| formula | symmetry | functional | result |
|---|---|---|---|
| Sb$_{3}$GaS$_{4}$Te$_{2}$ | Cm, no. 8 | r²SCAN+D3(BJ) | avg. distance from S to its 3 NNs 2.652 angstrom |
| ZrHf$_{3}$S$_{4}$Te$_{4}$ | Cm, no. 8 | PBE+D3(BJ) | avg. distance from S to its 3 NNs 2.541 angstrom |
| YKSO | P2/m, no. 10 | GGA-PBEsol | avg. distance from S to its 3 NNs 2.706 angstrom; avg. distance from O to its 3 NNs 2.327 angstrom |
| NbSnS4 | P2/m | PBE+D3(BJ) | avg. distance from S to its 3 NNs 2.539 angstrom |